According to transition-state theory on optB88-vdW//r²SCAN+rVV10, H2O adsorbed on a full inhibitor layer of pyridine (bound by pyridine → C5H4N* + ½ H2; 4.2 per nm²) on bare (111) face of platinum (1.67 nm² supercell) (remark: r2SCAN+rVV10 missed its lab check on layers' densities and losses) has an Arrhenius activation energy of molecular desorption at 250 °C of 0.18 eV, a common logarithm of k$_{des}$ in s⁻¹ for the molecularly adsorbed species leaving intact at 150 °C of 12.4, a common logarithm of k$_{des}$ in s⁻¹ for the molecularly adsorbed species leaving intact at 250 °C of 12.8 and a common logarithm of k$_{des}$ in s⁻¹ for the molecularly adsorbed species leaving intact at 350 °C of 13.1.
At the transition-state theory on rev-vdW-DF2//r²SCAN+rVV10 level, the reaction Si(OH)(OtBu)3 → Si(OH)(OtBu)2* + OtBu* (Si(OH)(OtBu)3 = tris(tert-butoxy)(hydroxy)silane) at a full inhibitor layer of butanethiol (bound by BuSH → C4H9S* + ½ H2; 5.9 per nm²) on bare Mo(110) (1.54 nm² cell, gas at 10 Pa) (remark: not checked against measurements; a structure isn't fully relaxed; a surface atom is drawn up, over an unknown barrier; from a constrained structure, not a true saddle; with estimated vibrations) shows a lg(k/s⁻¹) for the reaction starting from the adsorbed state, 250 °C of -87.0.